DFT results

1. Nb₈Mn₅Fe₃ in Pm3̄m: HSE06 (remark: doubtful: it includes the strain energy of another functional's geometry) E_mix (ref. NbMn and NbFe, both Pm3̄m) 36.28 meV per atom